magnesium mercury zinc sulfide (MgHg2Zn3S6) [P3m1, trigonal], at 2 gigapascals
functional: PET-MAD-S 1.6 (machine-learned potential)
remark: without LO-TO splitting
highest optical phonon frequency at Γ: 403 cm^-1

W2Co3Al [Cmmm], -3.6% biaxial strain in the (001) plane, other dimensions held
functional: PBEsol
softest optical mode frequency at q = 0 (negative if unstable): 81.53 cm^-1

ordered Hg0.25Cd0.75S0.75Se0.25 [R3m, rhombohedral], cell parameters taken from HgZn3S3Se
functional: B3LYP
calculated minimum vertical band gap: 1.703 eV

Pt2PdSn [Pmmm], on the lattice of Pt2PdAl
functional: r2SCAN+SOC
density of electronic states g(E) within roughly 0.4 eV on either side of the Fermi level: 0.288 states/eV per atom

ordered TaGe0.5Si1.5 [P4mm, tetragonal]
functional: HSE06
density of electronic states g(E) within roughly 0.2 eV on either side of the Fermi level: 0.213 states/eV per atom
VRH shear modulus G: 167.4 GPa
modulus of elasticity (Hill average): 387.2 GPa
νH: 0.156
longitudinal sound speed in the polycrystalline material: 6.524 km/s
transverse elastic wave velocity in the polycrystal: 4.164 km/s

PtHf2S5Se [P3m1, trigonal], ε_[1-100] = +1%, uniaxial
functional: rVV10
softest optical mode frequency at q = 0 (negative if unstable): 21.18 cm^-1

ordered Mg0.6Hg0.4O [R-3m, rhombohedral]
functional: r2SCAN
remark: doubtful
directionally averaged hole effective mass (harmonic mean): 1.050 m0

In4ZnP4S [R3m, rhombohedral]
functional: MACE-MPA-0 (machine-learned potential)
bulk elastic modulus: 65 GPa